DFT results

Crystal	Case	Method	Remark	Work function [eV]
GeSSe	sheet	PBE	-	5.79
niobium(IV) selenide	atomically thin sheet, uniaxial ΔL/L_0 = +1.5% along the in-plane direction orthogonal to a shortest lattice vector	r2SCAN	-	5.69
Zr2Pt2S4Te3Se	sheet	WC	-	4.61
MoSeTe	atomically thin sheet, +4.5% equibiaxial in-plane strain	r²SCAN+rVV10	-	4.99
O₆ReW	atomically thin sheet	PBEsol	doubtful	6.89
GeSb₂Se₄	atomically thin sheet	PBE	doubtful	5.65
Fe2AsCl	sheet, +1.6% uniaxial strain along a shortest lattice vector, other dimensions held	PBEsol	doubtful	5.28
TaTe2	sheet	PBEsol	-	4.96